DFT results

Compound	Case	Functional	Remark	Energy of the conduction band minimum relative to the (+2/0) transition level, between each charge state's most favourable site [eV]
an O vacancy in amorphous InGaZnO4 (cooled at 270 K/ps)	168-atom sample no. 7	DD-PBE0	a learned potential made the glass; not checked against measurements; corrected for the glass's own relaxation	0.15